Relaxed structures from a DFT study of interstitial Fe in Ge (Fd-3m); at the measured lattice

They can include metastable forms, forms that only their symmetry keeps from distorting, and reference structures, such as a clean host or a free molecule. Many lattices were held, and may come from another functional. Learned potentials proposed many of the starting structures, and made any amorphous part.

A supercell with the defect (1 Fe and 216 Ge atoms, charge +1, net moment 3 μB), relaxed in HSE06:
217
Lattice="-16.9712 0.0001 0 -0.0001 16.9732 0 0 0 -16.9735" pbc="T T T"
Ge -16.253 0.697 -16.278
Ge -10.605 0.702 -16.267
Ge -4.955 0.713 -16.269
Ge -13.423 3.525 -16.278
Ge -7.784 3.537 -16.272
Ge -2.14 3.554 -16.283
Ge -16.271 6.371 -16.272
Ge -10.604 6.365 -16.267
Ge -4.958 6.373 -16.274
Ge -13.433 9.194 -16.267
Ge -7.783 9.196 -16.268
Ge -2.124 9.199 -16.271
Ge -16.26 12.022 -16.265
Ge -10.607 12.021 -16.267
Ge -4.952 12.018 -16.266
Ge -13.432 14.848 -16.273
Ge -7.78 14.848 -16.266
Ge -2.11 14.836 -16.279
Ge -12.013 2.121 -14.852
Ge -6.372 2.122 -14.855
Ge -0.714 2.125 -14.909
Ge -14.806 4.982 -14.885
Ge -9.191 4.953 -14.854
Ge -3.543 4.96 -14.86
Ge -12.014 7.785 -14.855
Ge -6.368 7.785 -14.854
Ge -0.706 7.788 -14.855
Ge -14.844 10.609 -14.855
Ge -9.194 10.61 -14.854
Ge -3.536 10.609 -14.853
Ge -12.02 13.437 -14.856
Ge -6.37 13.43 -14.855
Ge -3.569 16.213 -14.885
Ge -14.845 16.264 -14.858
Ge -9.192 16.263 -14.854
Ge -0.703 13.434 -14.848
Ge -2.179 0.695 -13.493
Ge -16.253 3.583 -13.484
Ge -4.968 3.555 -13.454
Ge -2.139 6.381 -13.453
Ge -13.436 0.703 -13.444
Ge -7.785 0.706 -13.438
Ge -10.605 3.537 -13.438
Ge -13.424 6.375 -13.427
Ge -7.784 6.37 -13.438
Ge -16.264 9.2 -13.438
Ge -10.608 9.2 -13.436
Ge -4.957 9.198 -13.438
Ge -13.437 12.025 -13.44
Ge -7.786 12.02 -13.435
Ge -2.123 12.02 -13.437
Ge -10.61 14.849 -13.44
Ge -4.965 14.835 -13.424
Ge -16.262 14.858 -13.442
Ge -14.84 2.107 -12.008
Ge -9.193 2.123 -12.024
Ge -3.588 2.126 -12.031
Fe -0.684 2.087 -12.017
Ge -12.013 4.951 -12.022
Ge -6.372 4.955 -12.022
Ge -0.711 5.003 -12.027
Ge -14.848 7.789 -12.024
Ge -9.196 7.785 -12.023
Ge -3.539 7.788 -12.022
Ge -12.021 10.615 -12.025
Ge -6.366 10.613 -12.022
Ge -0.707 10.611 -12.024
Ge -14.856 13.436 -12.026
Ge -9.196 13.438 -12.024
Ge -3.532 13.433 -12.019
Ge -12.016 16.271 -12.025
Ge -6.373 16.266 -12.022
Ge -0.69 16.27 -12.006
Ge -10.604 0.706 -10.607
Ge -4.962 0.695 -10.597
Ge -13.437 3.543 -10.604
Ge -7.785 3.537 -10.607
Ge -2.165 3.577 -10.596
Ge -16.253 6.377 -10.598
Ge -10.605 6.366 -10.603
Ge -4.955 6.368 -10.615
Ge -13.432 9.199 -10.606
Ge -7.774 9.188 -10.607
Ge -2.124 9.199 -10.608
Ge -16.264 12.019 -10.607
Ge -10.602 12.015 -10.609
Ge -4.952 12.021 -10.602
Ge -13.411 14.826 -10.62
Ge -7.784 14.847 -10.605
Ge -2.127 14.856 -10.605
Ge -16.171 0.627 -10.513
Ge -12.017 2.123 -9.2
Ge -6.373 2.122 -9.193
Ge -0.69 2.106 -9.183
Ge -14.846 4.957 -9.192
Ge -9.192 4.953 -9.191
Ge -3.566 4.977 -9.152
Ge -12.017 7.785 -9.195
Ge -6.363 7.778 -9.19
Ge -0.707 7.789 -9.194
Ge -14.847 10.61 -9.193
Ge -9.187 10.603 -9.193
Ge -3.538 10.608 -9.191
Ge -12.009 13.424 -9.188
Ge -6.368 13.434 -9.193
Ge -0.71 13.434 -9.2
Ge -9.194 16.263 -9.192
Ge -3.541 16.263 -9.19
Ge -14.776 16.187 -9.12
Ge -13.414 0.717 -7.758
Ge -7.784 0.704 -7.776
Ge -2.13 0.702 -7.778
Ge -16.26 3.545 -7.779
Ge -10.611 3.537 -7.778
Ge -4.963 3.523 -7.766
Ge -13.432 6.372 -7.775
Ge -7.78 6.364 -7.776
Ge -2.112 6.374 -7.768
Ge -16.264 9.199 -7.775
Ge -10.605 9.193 -7.776
Ge -4.952 9.193 -7.776
Ge -13.434 12.017 -7.776
Ge -7.78 12.018 -7.775
Ge -2.128 12.023 -7.778
Ge -16.279 14.827 -7.756
Ge -10.604 14.847 -7.775
Ge -4.958 14.847 -7.774
Ge -14.854 2.124 -6.362
Ge -9.197 2.122 -6.367
Ge -3.535 2.119 -6.358
Ge -12.019 4.954 -6.365
Ge -6.369 4.953 -6.359
Ge -0.704 4.951 -6.358
Ge -14.848 7.785 -6.363
Ge -9.192 7.78 -6.364
Ge -3.538 7.785 -6.36
Ge -12.017 10.606 -6.362
Ge -6.364 10.608 -6.363
Ge -0.708 10.613 -6.366
Ge -14.844 13.427 -6.355
Ge -9.189 13.434 -6.362
Ge -3.539 13.436 -6.364
Ge -12.01 16.26 -6.354
Ge -6.368 16.266 -6.362
Ge -0.709 16.27 -6.359
Ge -13.435 3.538 -4.952
Ge -16.264 0.706 -4.946
Ge -10.602 0.707 -4.944
Ge -4.953 0.701 -4.947
Ge -7.785 3.533 -4.949
Ge -2.123 3.536 -4.947
Ge -16.26 6.367 -4.948
Ge -10.607 6.365 -4.949
Ge -4.952 6.364 -4.947
Ge -13.434 9.193 -4.947
Ge -7.78 9.192 -4.949
Ge -2.122 9.197 -4.95
Ge -16.265 12.016 -4.944
Ge -10.606 12.02 -4.948
Ge -4.953 12.02 -4.948
Ge -13.433 14.847 -4.945
Ge -7.78 14.848 -4.946
Ge -2.127 14.847 -4.949
Ge -12.02 2.123 -3.541
Ge -6.368 2.121 -3.54
Ge -0.707 2.123 -3.538
Ge -14.845 4.953 -3.538
Ge -9.193 4.952 -3.539
Ge -3.536 4.952 -3.537
Ge -12.018 7.781 -3.537
Ge -6.365 7.781 -3.537
Ge -0.705 7.784 -3.541
Ge -14.846 10.604 -3.532
Ge -9.191 10.608 -3.536
Ge -3.536 10.608 -3.539
Ge -12.017 13.435 -3.534
Ge -6.364 13.436 -3.535
Ge -0.707 13.436 -3.539
Ge -14.846 16.264 -3.538
Ge -9.187 16.265 -3.531
Ge -3.537 16.263 -3.536
Ge -13.432 0.704 -2.127
Ge -7.776 0.706 -2.117
Ge -2.124 0.706 -2.127
Ge -16.265 3.538 -2.127
Ge -10.607 3.534 -2.127
Ge -4.957 3.537 -2.126
Ge -13.433 6.365 -2.122
Ge -7.783 6.366 -2.125
Ge -2.124 6.37 -2.127
Ge -16.266 9.192 -2.119
Ge -10.608 9.193 -2.122
Ge -4.954 9.196 -2.124
Ge -13.434 12.019 -2.121
Ge -7.78 12.021 -2.121
Ge -2.122 12.018 -2.126
Ge -16.263 14.846 -2.126
Ge -10.605 14.849 -2.121
Ge -4.952 14.848 -2.12
Ge -14.848 2.123 -0.717
Ge -9.195 2.122 -0.711
Ge -3.538 2.122 -0.716
Ge -12.014 4.954 -0.713
Ge -6.368 4.953 -0.713
Ge -0.706 4.954 -0.716
Ge -14.844 7.783 -0.711
Ge -9.192 7.782 -0.711
Ge -3.536 7.786 -0.713
Ge -12.018 10.609 -0.709
Ge -6.365 10.609 -0.71
Ge -0.705 10.614 -0.709
Ge -14.848 13.436 -0.712
Ge -9.192 13.437 -0.709
Ge -3.538 13.431 -0.713
Ge -12.017 16.267 -0.713
Ge -6.363 16.263 -0.707
Ge -0.706 16.266 -0.717
